First-principles data

FeCo3 (P-3m1) by GGA-PBEsol => lowest zone-centre optic mode frequency (negative when imaginary) 71.58 1/cm
PdRhRu12 (P2/m, No. 10) by SG4 => formation energy from the elements 0.1 eV per atom
Rb5H3Cl2 (C2/m, No. 12) by r²SCAN (remark: doubtful) => hole effective mass m_h* harmonically averaged over directions 3.483 m0
CaLa2Ir (R3m, No. 160), point defect Sr_La (site 1 of 2), 1 in 14 by GGA-PBEsol => substitution energy E_sub 0.5 eV
TiTaMo2 (P4/mmm), Zr substituting for Ta, 1 in 8 by PET-OMat-S (machine-learned potential) => substitution energy E_sub 0.7 eV
Ta3MoN2 (P3m1, No. 156), point defect C_N (next to 6 Ta), 1 in 8 by GGA-PBEsol => electronic density of states near the Fermi level (within about 0.4 eV) 0.481 states/eV per atom
MgYAuAg(110) surface (F-43m, No. 216), 9.7 Å film by HSE12+SOC (remark: doubtful) => electronic density of states near the Fermi level (within about 0.2 eV) 0.531 states/eV per atom
Cu2ZnSiSSe3 (P1, No. 1), neutral point defect V_Se (site 1 of 2), 40-atom cell by r²SCAN => average nearest-neighbor outward relaxation at the defect site -0.699 Å, largest displacement of a host atom 1.232 Å